180° polarization domain wall on (31-40) in wurtzite-structure ZnO, IDB* model, kink interval 3½ cells, step mechanism: kink motion, biaxial strain (in the plane perpendicular to the polarization axis): -3% / r²SCAN (remark: not checked against measurements) / wall energy: 224.3 mJ/m² / barrier for the whole wall to move one step: 95.5 mJ/m² / change in polarization across the wall: 196.0 μC/cm²
the 180° domain wall on (10-10) in wurtzite Al0.926Ca0.037Si0.037N, the zigzag inversion boundary IDB*, one random arrangement of 216 sites / r²SCAN+rVV10 (remark: not checked against measurements) / wall energy: 233 mJ/m² / mean barrier for the wall to move one step, held flat: 541 mJ/m²